Computed values

compound & symmetry & system & theory & remark & result \\
\hline
Mn$_2$SbAs & P-6m2 & - & PW91 & - & average DOS within approximately ±0.4 eV of the Fermi level 0.672 states/eV per atom; DOS spin polarization near E$_F$ -15.56 %; maximum spin magnetic moment on a single atom 2.945 Bohr magnetons \\
AlBN2 & P3m1 & (11-20) surface, 4.3 Å film & vdW-DF-cx & doubtful: it includes the strain energy of another functional's geometry & surface energy 2.0 J/m^2 \\
Cr$_2$Si$_2$TeS$_5$ & - & nanosheet & DFT-LDA & not the ground state; doubtful & ionization potential 5.6 eV \\
Sn$_2$Ge$_2$Se$_3$S & - & nanosheet & PBE0@PBE & - & computed bandgap 1.9 eV \\
O1-cobalt dioxide & P-3m1 & nanosheet, 1 layer thick & r2SCAN+D3(BJ) & - & E$_{vac}$ − E$_F$ 8.1 eV \\
SrCa$_2$Cu$_3$O$_6$ & P2/m & substitutional chlorine on the oxygen site (site 1 of 2), 1 in every 12 substituted & DFT (PBE) & - & a-axis lattice constant 5.634 Å; b 3.337 Å; unit-cell edge length c 8.970 Å; avg. dopant–NN distance (2 neighbors) 2.215 Å; ΔV/V (per-atom volumes) 5.773 % \\
Mg$_3$GaAlO$_6$ & R3m & substitutional chlorine on the oxygen site (site 4 of 6), 1 in every 24 substituted & HSE06 hybrid DFT & doubtful & total magnetic moment per cell 1 Bohr magnetons \\
C14 HfAl2 & P63/mmc & (10-10) surface, 13.5 Å film & DFT-LDA & - & average DOS within approximately ±0.2 eV of the Fermi level 0.463 states/eV per atom \\
beta-germanium nitride & P6$_3$/m & (0001) facet, 6.2 Å slab & PET-OMat-S (machine-learned potential) & - & surface energy 1.9 J/m^2 \\
InAlN2 & - & (010) film, about 12 Å thick (on the ordered crystal's own axes), with Sc for the outermost In & DFT (PBEsol) & - & EA 2.3 eV \\
SnGeTe$_2$ & R3m & (11-20) facet, 8.6 Å slab & DFT (PBEsol) & - & ionization potential 4.5 eV \\
SnGe$_9$ & Cm & substitutional silicon on the germanium site (site 8 of 9), 1 in every 27 substituted & r2SCAN meta-GGA & - & average DOS within approximately ±0.4 eV of the Fermi level 0.039 states/eV per atom \\